Computed values

With HSEsol, we obtain for lead chloride iodide (PbICl) in Pnma a computed band-gap energy of 3.38 eV. With DFT-HSE06, we obtain for SnGeI4F4 in Cmmm a computed band-gap energy of 0.93 eV. With DFT-r2SCAN, we obtain for Lu2CoAl3 in P63/mmc a computed band-gap energy of 0.00 eV. With DFT-HSE06, we obtain for Cs2LuAuBr6 in Fm-3m a computed band-gap energy of 2.67 eV. Calculations on TaPdGa in F-43m with DFT-HSE06 yield a computed band-gap energy of 0.83 eV. With r2SCAN+rVV10, we obtain for Ca3Co2O4Br2 in Immm a computed band-gap energy of 0.00 eV. Calculations on cubic double perovskite Rb2NaBiF6 with DD-r2SCANH with spin-orbit coupling yield a computed band-gap energy of 8.08 eV. With r2SCAN+U, we obtain for MnThI6 in P-31c a computed band-gap energy of 3.14 eV. With DFT-r2SCAN, we obtain for BaBi2O4 in C2/m a computed band-gap energy of 2.51 eV. Calculations on gallium oxychloride (GaOCl) in Pca2_1 with r2SCAN+rVV10 yield a computed band-gap energy of 3.39 eV. With DFT-HSE06, we obtain for LuInTe2 in P6_3/mmc a computed band-gap energy of 0.00 eV. In experiments on CuInS2 (I-42d), the band gap is 1.5 eV (tetragonal, direct). With DD-r2SCANH with spin-orbit coupling, we obtain for roquesite (copper indium sulfide) a computed band-gap energy of 1.09 eV.